Simulation summary

Q: What does PBEsol give for ordered AuIn0.5Ga0.5S2 in I-42m, tetragonal?
A: The lowest Γ-point phonon frequency excluding acoustic modes (imaginary reported as negative) is -31.18 cm⁻¹, the power reflection coefficient at 589 nm is 26.40 %, the optical constant n at 589 nm is 2.852, the k at 589 nm is 0.814, the optical constant n at 193 nm is 1.988 and the k at 193 nm is 1.867.

Q: What does PBEsol give for PbGe3 in P-4m2, tetragonal?
A: The lowest Γ-point phonon frequency excluding acoustic modes (imaginary reported as negative) is 47.03 cm⁻¹.

Task: estimate the PET-MAD-S 1.6 (machine-learned potential) result for TaSi4C5 in P3m1, trigonal.
Answer: lowest Γ-point phonon frequency excluding acoustic modes (imaginary reported as negative) 95.06 cm⁻¹

Task: estimate the PET-OMat-S (machine-learned potential) result for TiWPt2Si4 in P2/m, monoclinic.
Answer: lowest Γ-point phonon frequency excluding acoustic modes (imaginary reported as negative) 76.64 cm⁻¹